Computed values

| crystal | symmetry | system | theory | r2SCAN BTE lattice thermal conductivity at 300 K, averaged over x, y and z [W/m·K] | smallest eigenvalue of the κL tensor at 300 K (r2SCAN-BTE) [W/m·K] | ratio of κL in the most conductive direction to that in the least conductive at 300 K (Boltzmann transport, r²SCAN) | average relative linewidth ⟨Γ/ω⟩ at 300 K from the r2SCAN phonon Boltzmann equation [%] | proportion of κL due to wave-like phonon tunnelling at 300 K (Boltzmann equation, r2SCAN) [%] | average lattice thermal conductivity at 300 K for a grain size of 20 nm (r2SCAN) [W/m·K] | experiment |
|---|---|---|---|---|---|---|---|---|---|---|
| cubic Al1 N1 | Fm-3m | temperature: 300, grain: 20 | Boltzmann equation in r²SCAN | 75.32 | 75.32 | 1.00 | 0.81 | 0.81 | 22.6 | Al1 N1 (2H, P63mc): thermal conductivity 2.85 W/(cm K) |